{"compound": "HCOOH* → CHOH* + O* on EtCp-precovered Ir(211) (1.6 EtCp/nm²)", "system": "1.82 nm² cell", "method": "optB88-vdW//rev-vdW-DF2", "remark": "the same calculation in rev-vdW-DF2 missed its lab check on clean surfaces' barriers; the clean surface's cell may differ in width", "change in transition-state energy from the clean surface, with both energies relative to the gas [eV]": 0.00}
{"compound": "intermediate in the gas-phase ligand-exchange reaction Nb(CH₃)Cl₄ + Al(CH₃)₃ → Nb(CH₃)₂Cl₃ + Al(CH₃)₂Cl", "system": "singlet, with both the old and the new bonds", "method": "r2SCAN-D4//ωB97X-D3(BJ)", "remark": "not checked against measurements", "enthalpy at 298 K with respect to the infinitely separated reactants [kJ/mol]": -47.1}
{"compound": "2H-WSe2", "space_group": "P63/mmc", "system": "P on Se's site, 2H polytype, at the measured lattice, charge 0, C3v symmetry", "method": "RPBE", "interatomic distance d_P–W from the defect P, averaged over 3 adjacent W atoms [angstrom]": 2.419}
{"compound": "Ti–O bond cleavage in the titanium silicate cluster model Ti(OH)₃–OSi(OH)₃ by aqueous H₂O₂ with the reagent's O–O bond left intact", "system": "3 further explicit waters, etchant at 1 mol/L, a path on which the metal first binds the new group", "method": "LC-ωPBE-D3(BJ)/SMD//B3LYP-D4", "remark": "this method missed its lab check; includes the metal's uptake of water; the metal may hold too few waters; forms with a further bridge, which can be much lower, were left out", "ΔG(separated reactants → reactant complex) at 25 °C [kJ/mol]": 10.4, "Gibbs free energy of the first transition state (Ti-O bond formation) relative to the separated reactants at 25 °C [kJ/mol]": 17.4, "relative free energy ΔG of IM1 at 25 °C (bond still intact, new ligand other than water at the metal centre, separated reactants taken as zero) [kJ/mol]": 8.5, "free energy of the hydrogen-transfer transition state TS2 with respect to the isolated reactants at 25 °C [kJ/mol]": 30.5, "free energy of intermediate 2, with the bond unbroken and a new non-aqua ligand on the metal centre, relative to the isolated reactants at 25 °C [kJ/mol]": -7.6, "ΔG‡ for H transfer via TS3 measured from the separated reactants at 25 °C [kJ/mol]": 0.1}
{"compound": "amorphous Ga-Zn mixed oxide with a molar Ga-to-Zn ratio of 5:1", "system": "O atom (neighbours Ga at 1.85 Å (which has 4 O), Ga at 1.93 Å (5 O), Ga at 1.98 Å (5 O)), defect-free, quenched sample 1, 1 eV broadening, energy scale calibrated to ZnO's measured peak", "method": "LAK with a full core hole on r2SCAN geometries", "remark": "such values missed their lab check; a learned potential made the glass", "E_peak (O K-edge XAS, peak 5 of 5) [eV]": 547.1}
{"compound": "amorphous Ga-Zn mixed oxide with a molar Ga-to-Zn ratio of 1:5", "system": "Zn atom (bonded to 4 O; 2.37 Å from the defect) at interstitial H (charge -1; as a hydroxyl; nearest metals Zn at 2.4 Å, Zn at 2.4 Å, Zn at 2.5 Å, Ga at 2.6 Å and Zn at 2.8 Å)", "method": "r²SCAN", "remark": "such values missed their lab check; a learned potential made the glass; metals trap two of the electrons, and in HSE06 such forms are almost never as stable as charge +1", "⁶⁷Zn quadrupolar coupling constant C_Q [MHz]": 29.8, "electric field gradient asymmetry parameter": 0.47}
{"compound": "amorphous In-Ga mixed oxide with a molar In-to-Ga ratio of 1:5", "system": "Ga atom (bonded to 6 O at 1.93 to 2.04 Å), defect-free, quenched sample 7", "method": "r2SCAN with semicore states", "remark": "such values missed their lab check; a learned potential made the glass", "⁷¹Ga quadrupole coupling C_Q (eQV_zz/h) [MHz]": -4.3}
{"compound": "amorphous In-Zn oxide (In:Zn = 2:1)", "system": "Zn atom (bonded to 4 O; 3.60 Å from the defect) at an O vacancy (charge 0; the missing O was bonded to 3 In; nearest metals In at 1.6 Å, In at 2.0 Å, In at 2.1 Å, Zn at 3.6 Å and Zn at 3.6 Å)", "method": "LAK on r2SCAN geometries", "remark": "such values missed their lab check; a learned potential made the glass; the sign means little, as η is near 1", "⁶⁷Zn quadrupolar coupling constant C_Q [MHz]": -11.2}
{"compound": "Sc-terminated ScSi(010) with one Si atom 0.4 Å below the surface replaced by Ge", "system": "axes c < a < b", "method": "r2SCAN+rVV10 on rescaled rev-vdW-DF2 geometries", "remark": "the same calculation in rev-vdW-DF2 missed its lab check on pure metals; run without spin, though it may be magnetic", "E_sub (Ge replacing Si, solid Ge and Si as references) [eV]": -0.14}
{"compound": "MgZn3Se4", "space_group": "P-43m", "system": "La on Zn's site, an ordered alloy, with the pure elements as reservoirs", "method": "r2SCAN with HSE06 band edges", "remark": "not converged with the cell's size; not checked against measurements", "ΔHf (EF = E_VBM + Eg/2) [eV]": -1.94, "most stable charge state with the Fermi level at midgap [e]": 1}
{"compound": "amorphous In-Ga-Zn oxide (In:Ga:Zn = 3:2:1)", "system": "Zn atom (neighbours O at 1.95, 1.98, 2.16 and 2.28 Å; H at 1.77 Å; nearest metal In at 3.10 Å; 1.77 Å from the defect) at interstitial H (charge -1; as H on metal; nearest metals Zn at 1.8 Å, In at 1.8 Å, In at 2.7 Å, Zn at 3.3 Å and Zn at 3.3 Å)", "method": "LAK on r2SCAN geometries", "remark": "such values missed their lab check; a learned potential made the glass; usually not the lowest form at this charge", "⁶⁷Zn quadrupolar coupling constant C_Q [MHz]": -25.8, "electric field gradient asymmetry parameter": 0.54}
{"compound": "MgSe₈Zn₇", "space_group": "F4̄3m", "system": "magnesium-site cadmium (Cd_Mg), an ordered alloy", "method": "HSE", "shortest Cd–Se bond length, q = 0 [angstrom]": 2.59, "distance of the Cd atom from the lattice site, charge 0 [angstrom]": 0.02}
{"compound": "beta-silicon nitride", "system": "pair made of silicon-site aluminum and silicon-site aluminum (Al_Si–Al_Si), in its lowest form at each charge", "method": "HSE", "remark": "not checked against measurements", "(-/0) acceptor level above the valence band [eV]": 0.55, "shift per unit pressure of the (0/-1) defect level measured from the valence band edge, ET − EV [meV/GPa]": 18, "pressure coefficient of the energy separation from the (0/-1) level up to the CBM [meV/GPa]": -4}
{"compound": "amorphous In-Ga-Zn oxide (In:Ga:Zn = 3:1:2)", "system": "In atom (bonded to 5 O; 2.68 Å from the defect) at an O vacancy with one H 4.4 Å away (charge -1; as H on metal; the missing O was bonded to 3 In; the metals nearest to the vacant site are In at 1.5 Å, In at 2.2 Å, Ga at 2.5 Å, In at 2.7 Å and In at 3.5 Å)", "method": "r²SCAN", "remark": "such values missed their lab check, which had only other elements; a learned potential made the glass; it may ionize in a larger cell; metals trap two of the electrons, and in HSE06 such forms are almost never as stable as charge +1; includes a lasting rearrangement of the glass", "¹¹⁵In quadrupole coupling C_Q (eQV_zz/h) [MHz]": -222, "electric field gradient asymmetry parameter": 0.44}
{"compound": "zircon-type hafnium orthosilicate", "system": "pair made of hafnium-site titanium and hafnium-site yttrium (Ti_Hf–Y_Hf), charge 0, spin 1/2, about C1 symmetry, nucleus: Ti with 8 O at 1.96 to 2.57 Å, part of the defect, 2.18 Å from the atom with the most spin", "method": "HSE", "integrated spin magnetization in the atom's Voronoi volume [electrons]": -0.024, "net s-electron spin within the atom's projector augmented-wave sphere [electrons]": -0.002, "Np↑ − Np↓ in the atom's PAW sphere [electrons]": -0.002, "integrated d spin density inside the atomic PAW sphere [electrons]": -0.022}
{"compound": "initially bare Cu(110), then modified (added H: 1.4 per nm²)", "system": "recoil ejection of CuH from the surface, kick along the outward normal to the group CuH as a whole with ligands that it shared with its neighbours, which has 7 Cu-Cu and 2 H-Cu bonds to the surface and whose Cu lies 0.51 Å below the highest atom, 0.72 nm² cell at 0 K, one trajectory after a recoil of 4.787 eV", "method": "r2SCAN molecular dynamics", "upward displacement of the CuH after 151.06 fs [angstrom]": 3.52, "upward displacement of the CuH after 195.06 fs [angstrom]": 4.00}
{"compound": "clean SrO-terminated tetragonal SrTiO₃(001) surface after substitution of 9.9 O nm⁻² by 2 F each", "system": "1.21 nm² cell", "method": "r2SCAN+rVV10", "remark": "a rebuilt layer, which a real surface needn't reach", "Ev of the slab's upper half relative to E_vac [eV]": -5.76, "conduction band minimum of the slab's upper half relative to vacuum [eV]": -2.78}
{"compound": "diamond-cubic germanium", "system": "substitutional gold impurity (Au_Ge), at the measured lattice, charge -2, spin 1/2, about Cs symmetry, nucleus: Au with 4 Ge at 2.42 to 2.45 Å, part of the defect, 2.45 Å from the atom with the most spin", "method": "HSE", "remark": "sensitive to the k-mesh", "integrated spin magnetization in the atom's Voronoi volume [electrons]": 0.175, "net s-electron spin within the atom's projector augmented-wave sphere [electrons]": -0.001, "Np↑ − Np↓ in the atom's PAW sphere [electrons]": 0.062, "integrated d spin density inside the atomic PAW sphere [electrons]": 0.059}
{"compound": "rhombohedral bismuth triselenide", "space_group": "R3̄m", "system": "selenium-site arsenic (As_Se), on the 6c site with 3 Bi neighbours at a mean 2.85 Å", "method": "HSE", "shortest As–Se bond length, q = +5 [angstrom]": 2.38, "distance of the As atom from the lattice site, charge +5 [angstrom]": 1.69, "shortest As–Bi bond length, q = -1 [angstrom]": 2.78, "distance of the As atom from the lattice site, charge -1 [angstrom]": 0.19}
{"compound": "aqueous-phase attack of the HF₂⁻ ion that cleaves the Si–N bond of Si(NH₂)₃-NH₂ (a cluster representing silicon nitride)", "system": "no further explicit waters, etchant at 1 mol/L, an alternative to the lowest path found, associative path", "method": "LC-ωPBE-D3(BJ)/SMD//B3LYP-D4", "remark": "this method missed its lab check; with so few waters the barrier may be far off; ωB97M-V's Si-N barriers are far below those from measured etch rates", "Gibbs free energy barrier at 25 °C (largest rise from the reactants or any preceding minimum) [kJ/mol]": 71.6}
{"compound": "Ta(110) clean surface", "system": "reaction Ti(NMe2)3* → Ti(NMe2)2* + NMe2* (further dissociation; following Ti(NMe2)4 → Ti(NMe2)3* + NMe2*; the grafted Ti is bonded to three Ta of the surface), 1.23 nm² cell", "method": "r2SCAN+rVV10", "remark": "a structure isn't fully relaxed; the starting surface has a lower form", "net charge of the reacting Ti atom from Bader analysis of the transition state [e]": 1.37, "net charge of the reacting N atom from Bader analysis of the transition state [e]": -1.27}
{"compound": "interstitial La in amorphous Ta₄N", "system": "relaxed from the largest voids, mean over sites", "method": "r²SCAN", "remark": "not checked against measurements; a learned potential made the glass", "heat of solution relative to bulk La [eV]": 2.08}
{"compound": "gas-phase product complex Mo(N(CH₃)₂)3(SiH₃)·SiH₃N(CH₃)₂ from the silylation Mo(N(CH₃)₂)4 + Si₂H₆", "system": "singlet", "method": "ωB97X-V", "d(Si–N) for the bond formed by the reaction [angstrom]": 1.87, "bond order (Mayer) of the Si–N bond formed on going from reactants to products": 0.76}
{"compound": "amorphous multicomponent oxide with In, Ga and Zn cations in a mole ratio of 1:1:4", "system": "Zn atom (bonded to 4 O; 3.05 Å from the defect) at an O vacancy with one H 3.8 Å away (charge -1; as H on metal; the missing O was bonded to 1 In, 1 Ga and 2 Zn; the metals nearest to the vacant site are Zn at 1.6 Å, In at 1.6 Å, Zn at 2.1 Å, Zn at 2.4 Å and Ga at 2.9 Å)", "method": "HSE06 on r2SCAN geometries", "remark": "such values missed their lab check; a learned potential made the glass; it may ionize in a larger cell; metals trap two of the electrons, and in HSE06 such forms are almost never as stable as charge +1", "⁶⁷Zn quadrupolar coupling constant C_Q [MHz]": 14.4}